- monoclinic Sr₂AlGeP (No. 11): r2SCAN0 calculated smallest direct gap 1.158 eV
- Al3NPAs (Imm2), +1% uniaxial strain along [010], other dimensions held: vdW-DF-C09 calculated smallest direct gap 0.446 eV
- orthorhombic LaMoN₃ (No. 26), +0.8% axial strain in the [010] direction: HSE06 calculated smallest direct gap 2.300 eV
- MgZn3Se2Te2 (Cm): r2SCAN calculated smallest direct gap 1.479 eV
- trigonal AgSnGaF₆ (No. 149): HSE06 calculated smallest direct gap 4.672 eV, harmonic mean of the directional hole effective masses 1.476 mₑ
- rhombohedral K₂CdSnBr₆ (No. 146): GW (G0W0@r2SCAN) calculated smallest direct gap 3.820 eV
- tetragonal SrGaAlSe₄ (No. 125): Hartree-Fock calculated smallest direct gap 9.075 eV
- tetragonal Cs₂Ba₂AsSb (No. 99), at 0.5 GPa: PBEsol+D3 calculated smallest direct gap 0.880 eV
- orthorhombic YAgSSe (No. 35), +1.5% axial strain in the [010] direction: r2SCANh calculated smallest direct gap 1.878 eV
- monoclinic SrLa₂TiO₆ (No. 12): r2SCAN0 calculated smallest direct gap 5.965 eV
- tetragonal Li₂Bi₂O₂SSe (No. 99): r2SCAN calculated smallest direct gap 1.906 eV
- cristobalite-type AlPO4 (I-4): HSE06 calculated smallest direct gap 7.527 eV